rhombohedral SrBaS2 (R-3m), at a temperature of 300 K
functional: r2SCAN+rVV10
median free path of the heat carriers: 43 nm
median group velocity v_g of the heat carriers: 2.2 km/s
τ_median of heat-conducting phonons: 19 ps

MnFeOTe (P21/m), at 300 K
functional: r2SCAN
median free path of the heat carriers: 19 nm
median group velocity v_g of the heat carriers: 1.8 km/s
τ_median of heat-conducting phonons: 12 ps

triclinic CuMn2P2O8 (P-1), at a temperature of 600 K
functional: r2SCAN+U
median free path of the heat carriers: 16 nm
median group velocity v_g of the heat carriers: 2.8 km/s
τ_median of heat-conducting phonons: 4.9 ps

O3-NaCrO2 (R-3m), at 300 K
functional: r2SCAN+U
median free path of the heat carriers: 28 nm
median group velocity v_g of the heat carriers: 4.1 km/s
τ_median of heat-conducting phonons: 6.2 ps

rhombohedral CsIO3 (R3m), at a temperature of 300 K
functional: r2SCAN
median free path of the heat carriers: 8.7 nm
median group velocity v_g of the heat carriers: 1.6 km/s
τ_median of heat-conducting phonons: 4.3 ps

orthorhombic CoRb2O3 (Cmce), at a temperature of 300 K
functional: r2SCAN+U
median free path of the heat carriers: 26 nm
median group velocity v_g of the heat carriers: 2.0 km/s
τ_median of heat-conducting phonons: 8.8 ps

orthorhombic MoAlO4 (Cmmm), at a temperature of 600 K
functional: r2SCAN+U
median free path of the heat carriers: 12 nm
median group velocity v_g of the heat carriers: 4.4 km/s
τ_median of heat-conducting phonons: 2.2 ps

MoO3 (Pna21), at 300 K
functional: r2SCAN
median free path of the heat carriers: 6.1 nm
median group velocity v_g of the heat carriers: 2.8 km/s
τ_median of heat-conducting phonons: 2.3 ps

orthorhombic SnCrLiS4 (Imma), at a temperature of 600 K
functional: r2SCAN
median free path of the heat carriers: 49 nm
median group velocity v_g of the heat carriers: 2.8 km/s
τ_median of heat-conducting phonons: 16 ps

monoclinic PdLaKO3 (C2/m), at a temperature of 300 K
functional: r2SCAN
median free path of the heat carriers: 33 nm
median group velocity v_g of the heat carriers: 2.9 km/s
τ_median of heat-conducting phonons: 11 ps

orthorhombic SnCa2O4 (Imma), at a temperature of 600 K
functional: r2SCAN
median free path of the heat carriers: 34 nm
median group velocity v_g of the heat carriers: 3.4 km/s
τ_median of heat-conducting phonons: 8.6 ps

orthorhombic MgCaSrAsP (Cmc21), at a temperature of 600 K
functional: r2SCAN+rVV10
median free path of the heat carriers: 16 nm
median group velocity v_g of the heat carriers: 2.8 km/s
τ_median of heat-conducting phonons: 4.7 ps

Na2Cu3Ge4O12 (P-1), at 600 K
functional: r2SCAN
median free path of the heat carriers: 6.0 nm
median group velocity v_g of the heat carriers: 2.4 km/s
τ_median of heat-conducting phonons: 2.3 ps

tetragonal AlGa2Sb3 (I-4m2), at a temperature of 300 K
functional: r2SCAN+rVV10
median free path of the heat carriers: 1000 nm
median group velocity v_g of the heat carriers: 2.4 km/s
τ_median of heat-conducting phonons: 430 ps

SmB3O6 (C2/c), at 600 K
functional: r2SCAN
median free path of the heat carriers: 1.9 nm
median group velocity v_g of the heat carriers: 3.4 km/s
τ_median of heat-conducting phonons: 0.72 ps

monoclinic VCr2S4 (Cm), at a temperature of 600 K
functional: r2SCAN
median free path of the heat carriers: 25 nm
median group velocity v_g of the heat carriers: 3.4 km/s
τ_median of heat-conducting phonons: 6.7 ps

trigonal Cu2ThP2 (P-3m1), at a temperature of 600 K
functional: r2SCAN
median free path of the heat carriers: 18 nm
median group velocity v_g of the heat carriers: 2.3 km/s
τ_median of heat-conducting phonons: 7.8 ps

hexagonal NiTlF3 (P63/mmc), at a temperature of 300 K
functional: r2SCAN+U
median free path of the heat carriers: 17 nm
median group velocity v_g of the heat carriers: 1.7 km/s
τ_median of heat-conducting phonons: 9.7 ps

Y2O2(CN2) (P-3m1), at 300 K
functional: r2SCAN
median free path of the heat carriers: 23 nm
median group velocity v_g of the heat carriers: 3.4 km/s
τ_median of heat-conducting phonons: 6.8 ps

orthorhombic SrAl2P2O8F2 (P212121), at a temperature of 600 K
functional: r2SCAN
median free path of the heat carriers: 2.5 nm
median group velocity v_g of the heat carriers: 2.0 km/s
τ_median of heat-conducting phonons: 1.2 ps

cubic SnCo4S8 (F-43m), at a temperature of 300 K
functional: r2SCAN
median free path of the heat carriers: 110 nm
median group velocity v_g of the heat carriers: 2.9 km/s
τ_median of heat-conducting phonons: 35 ps

rhombohedral TiCa3Sr3S8 (R-3m), at a temperature of 600 K
functional: r2SCAN+rVV10
median free path of the heat carriers: 23 nm
median group velocity v_g of the heat carriers: 2.9 km/s
τ_median of heat-conducting phonons: 8.0 ps

orthorhombic K2SiP2 (Ibam), at a temperature of 300 K
functional: r2SCAN+rVV10
median free path of the heat carriers: 13 nm
median group velocity v_g of the heat carriers: 3.0 km/s
τ_median of heat-conducting phonons: 4.5 ps

monoclinic Tb2Te4O11 (C2/c), at a temperature of 300 K
functional: r2SCAN
median free path of the heat carriers: 31 nm
median group velocity v_g of the heat carriers: 2.3 km/s
τ_median of heat-conducting phonons: 13 ps